Simulation summary

HSE06 run on α-quartz silicon dioxide, Vac_O–S_O complex, net spin 1 μB at charge -1 and 0 μB at charge -2, in a metastable form at charge -2 (remark: the same atoms are lower as another defect; one charge would lose its carrier to a band) finished: mass-weighted displacement ΔQ between the charge states (-1/-2) = 4.47 amu^½ Å, largest displacement of an atom between the charge states (-1/-2) = 0.56 Å
LAK run on β-PdCu, r2SCAN structure finished: mean Fermi velocity = 8.17 ×10⁵ m/s
PBEsol run on elemental iron (Fe) in Im-3m, No. 229, in tension along [100], other stresses relaxed finished: transverse strain (perpendicular to the load and to [010], at 15% tensile strain) = -4.9 %, transverse strain (perpendicular to the load and to [010], at 16.2% tensile strain) = -5.3 %, transverse strain (perpendicular to the load and to [010], at 17.5% tensile strain) = -5.7 %, transverse strain (perpendicular to the load and to [010], at 18.6% tensile strain) = -6.0 %, transverse strain (perpendicular to the load and to [010], at 20% tensile strain) = -6.5 %, transverse strain (perpendicular to the load and to [010], at 22.5% tensile strain) = -7.3 %
ωB97X-D3(BJ) run on gaseous MoSF2, name: difluorosulfidomolybdenum finished: Hirshfeld charge on the Mo atom = 0.74 e, Hirshfeld charge on the S atom = -0.20 e, Hirshfeld charge on each F atom = -0.27 e, Hirshfeld spin population on the Mo atom = 1.99, Hirshfeld spin population on the S atom = -0.15, Hirshfeld spin population on each F atom = 0.08
LAK run on YNi₁₂B₆ in R-3m, No. 166, r2SCAN structure finished: product ρλ of resistivity and mean free path (constant mean free path, along a) = 14.6 ×10⁻¹⁶ Ω m², product ρλ of resistivity and mean free path (constant mean free path, along c) = 12.2 ×10⁻¹⁶ Ω m², product ρλ of resistivity and mean free path (constant mean free path, from the conductivity's mean over directions) = 13.7 ×10⁻¹⁶ Ω m²
RPBE//r2SCAN+rVV10 run on fluorinated α-Al₂O₃ (0001) surface with an F coverage of 15.3 nm⁻², reaction AlCl* + 2 F* → Al vacancy + AlF2Cl(g) at a top Al atom (originally bonded to 3 O and 3 F), 1.37 nm² cell (remark: not checked against measurements) finished: desorption energy of the etch product = 1.35 eV
HSE06 run on wurtzite AlN in P63mc, interstitial W (remark: a lower state may be missing; a further charge may be stable; this method missed its lab check) finished: lowest stable charge = 0.00 e
HSE06 run on indium gallium zinc oxide (InGaZnO₄) in P2/m, No. 10, Fe_Ga, Ga and Zn ordered in rows, charge 0, spin 5/2, about Cs symmetry, nucleus: Ga with 5 O at 1.87 to 2.17 Å, 3.31 Å from the atom with the most spin, mean of 2 alike (remark: the isotropic part lacks core polarization) finished: principal ⁶⁹Ga hyperfine value (smallest in size) = 5.72 MHz, principal ⁶⁹Ga hyperfine value (middle in size) = 6.36 MHz, principal ⁶⁹Ga hyperfine value (largest in size) = 8.35 MHz